a single N-for-O substitution in an amorphous oxide with cation composition In:Ga:Zn = 2:1:2 (O site with d(O–Ga) = 1.90 Å and d(O–Zn) = 2.05, 2.05, 2.05 Å in the defect-free cell, εF at CBM, μ = ½E(N2) and ½E(O2)) was studied in HISS (remark: a learned potential made the glass; not checked against measurements, and a related check on crystals missed; a single hole may be bound too weakly; one site in one model), where its E^f (q = 0) equals 4.73 eV.
Within GGA-PBEsol, an anatase cell of 12 TiO2 units in which calcium replaces 1 of the titanium atoms and 1 oxygen atom is missing (lowest in energy of the configurations sampled, Cm structure relaxed to zero stress, undistorted anatase axes a ≤ b) (remark: not checked against measurements) is found to have a lattice parameter a of 3.766 Å, a lattice parameter b of 3.771 Å, a lattice constant c of 9.916 Å, a volume per formula unit of 35.20 Å3 and a maximum deviation from 90° of the angles between lattice vectors of 0.3 degrees.
Within GGA-PBEsol, the band of the O-H stretch of hydrogen-bonded OH bonded to Ga and In (one mode per cell) on amorphous InGaZnO4 surface carrying 6.9 × 10¹⁴ OH/cm² (1.2 nm² supercell) (remark: not checked against measurements; one small patch, and a learned potential made the glass) is found to have an IR intensity per cell with the field normal to the surface of 8.0 km/mol.
Within r2SCAN+rVV10, the etch step (*Si)2(*SiF)CF → the surface without it + CF2(g) (CF2 leaving, with its neighbour's F; C in place of the reacting Si atom) on (2×1) Si(100) with one fluorine atom chemisorbed on each atom of the surface dimers (1.18 nm² supercell) (remark: this method missed its lab check on desorption; for the first to leave a perfect terrace) is found to have an energy change on reaction to the separated products of 6.53 eV.
dissociative electron ionisation of an isolated SiH2(CO) molecule into SiH(CO)⁺, atomic hydrogen and 2 outgoing electrons was studied in PBE0-D3(BJ)//ωB97X-D3(BJ) (remark: not checked against measurements), where its thermochemical onset at 0 K equals 11.21 eV.
Within RPBE//rev-vdW-DF2, an adlayer of Cp on Mo/N-terminated β-Mo2N(001) (1.62 nm² surface supercell) (remark: not checked against measurements; a forced packing, past saturation; the program warned about an electronic state) is found to have an adlayer formation energy per adsorbate at 4.3/nm², with gaseous CH4 and H2 as reference states of 6.76 eV and an adlayer formation energy per adsorbate at 5.6/nm², with gaseous CH4 and H2 as reference states of 7.49 eV.
Within r2SCAN+rVV10, substitutional Cd on the Al site at the 180° domain wall lying in the (10-10) plane of wurtzite AlN (zigzag inversion domain boundary (IDB*), charge state q = -1, one defect per 93 Å² of wall) is found to have a shortest Cd bond length at the most stable site at the domain wall of 2.15 Å, a Bader atomic charge of Cd in the minimum-energy configuration at the domain wall of 0.96 e, a smallest Cd bond length, lower-energy domain of 2.16 Å and a Bader charge on Cd in the energetically favoured domain of 0.96 e.
the gas-phase oxidative addition Mo(CH2CHCH2)Cp(CO) + SiH2Cl2 → MoH(CH2CHCH2)(SiHCl2)Cp(CO) was studied in r2SCAN-D4//ωB97X-D3(BJ) (remark: the same calculation in ωB97M-V missed its lab check on activation energies), where its TS enthalpy at 298 K relative to separated reactants (singlet pathway, step 2 of 2) equals 4.2 kJ mol⁻¹.